DFT results

Task: estimate the r2SCAN+rVV10 result for MnCo₅Ga₆(001) surface (space group Immm) (t_film = 18.0 Å).
Answer: work function 4.68 eV

Q: What does r2SCAN+SOC give for TaW2Mo (space group P4/mmm)?
A: The density of states within about 0.4 eV of the Fermi level is 0.397 states/eV per atom.

Q: What does PET-OMat-S (machine-learned potential) give for a neutral zinc monovacancy (next to 2 Ni and 7 Zn) in NiZn₆ (space group Cmcm) (supercell of 28 atoms, under nickel-rich conditions)?
A: The formation energy is 0.97 eV.

Task: estimate the HSE06 result for Cu substituting for Pd in PdCo3SiGe3 (space group Cm) (1 in 4).
Answer: density of states within about 0.4 eV of the Fermi level 0.272 states/eV per atom

Q: What does HSE06 give for Ba₄P₂O(110) surface (space group Cmce) (t_film = 16.2 Å)?
A: The electron affinity is 1.30 eV.

Task: estimate the vdW-DF result for a neutral magnesium monovacancy (next to 4 Te) in ordered MgS₀.₂₅Te₀.₇₅ (space group Pmm2) (32 atoms/cell) (remark: doubtful: the moment doesn't fit the electron count, so bands are partly filled on this k-mesh).
Answer: net spin moment of the cell 1.807 μB and largest spin moment on one atom 0.343 μB

Q: What does HISS give for a substitutional chlorine impurity at the sulfur site (next to 1 Hf and 2 V) in a sheet of Hf₂VS₄Te₂ (on 1 of 12 sublattice sites) (remark: doubtful: this k-mesh is coarse for a metal)?
A: The work function is 5.95 eV.

Q: What does PBEsol give for a substitutional gold impurity at the rhodium site in CaRh₂P₂ (space group I4/mmm) (on 1 of 10 sublattice sites)?
A: The substitution energy is 1.89 eV.

Task: estimate the HSE06 result for a substitutional germanium impurity at the tin site in Y₆NiSn₂ (space group P6̄2m) (on 1 of 6 sublattice sites).
Answer: density of states within about 0.4 eV of the Fermi level 0.978 states/eV per atom

Q: What does LDA give for Ba2SrMg (space group P4mm)?
A: The theoretical band gap is 0.00 eV.

Q: What does r²SCAN give for a neutral tellurium monovacancy (site 2 of 4) in Hf₂ZrSe₂Te₄ (space group P3m1) (36 atoms/cell)?
A: The density of states within about 0.4 eV of the Fermi level is 0.271 states/eV per atom.

Q: What does r²SCAN give for Hg substituting for In (site 4 of 4) in Ca2LaIn9 (space group P4/mmm) (1 in 18)?
A: The density of states within about 0.4 eV of the Fermi level is 0.469 states/eV per atom.